MgV2Pd9 (space group P4/mmm), neutral Pd-on-V antisite, 48-atom cell, from the pure elements | r2SCAN+D3(BJ) (remark: doubtful: it includes the strain energy of another functional's geometry) | formation energy: 0.85 eV
Sc8Se (space group P-62m, no. 189), neutral vacant Sc site (Va_Sc) (12-fold site), supercell of 27 atoms, under selenium-rich conditions | vdW-DF3-opt2 (remark: doubtful: it includes the strain energy of another functional's geometry) | formation energy: 1.56 eV
K2ScSbTe4 (space group P2/m, no. 10), neutral antisite Sb on the Sc sublattice (Sb_Sc), relative to the pure elements, supercell of 32 atoms | SevenNet-0 (machine-learned potential) | formation energy: 2.95 eV
In8P5As3 (space group P3m1), neutral In vacancy (site 6 of 8), 48-atom cell, from the pure elements | DFT (PBEsol) (remark: doubtful) | formation energy: 3.80 eV
Bi2Sb2S3 (space group R-3m, no. 166), neutral vacant S site (Va_S) (6-fold site), relative to the pure elements, supercell of 28 atoms | r2SCAN+D4 | formation energy: 2.43 eV
Mg3RhZn8 (space group Cm, no. 8), neutral vacant Zn site (Va_Zn) (site 3 of 4), relative to the pure elements, supercell of 36 atoms | DFT-LDA (remark: doubtful: it includes the strain energy of another functional's geometry) | formation energy: 1.09 eV
LaAuOS (space group Cmme, no. 67), neutral Ar interstitial (Ar_i), relative to the pure elements, supercell of 32 atoms | r2SCAN+rVV10 | formation energy: 4.35 eV
PtPb3Bi (space group P4_2/mnm, no. 136), neutral vacant Pb site (Va_Pb) (4-fold site), relative to the pure elements, supercell of 40 atoms | DFT-LDA (remark: doubtful: it includes the strain energy of another functional's geometry) | formation energy: 1.74 eV
Mg6IrPd2 (space group P-3m1, no. 164), neutral vacant Mg site (Va_Mg) (next to 3 Ir, 7 Mg and 4 Pd), relative to the pure elements, supercell of 36 atoms | MACE-MPA-0 (machine-learned potential) | formation energy: 0.12 eV
Sr2IrRh4Sb3 (space group P-4m2, no. 115), neutral vacant Sb site (Va_Sb) (5-fold site), relative to the pure elements, supercell of 30 atoms | r2SCAN meta-GGA | formation energy: 3.75 eV
W2Ru3Co3 (space group P-6m2), neutral W vacancy (site 1 of 2), 24-atom cell, from the pure elements | r2SCAN meta-GGA | formation energy: 2.55 eV
RbBeI3 (space group C2/m), neutral Xe interstitial, 30-atom cell, from the pure elements | MACE-MPA-0 (machine-learned potential) | formation energy: 0.59 eV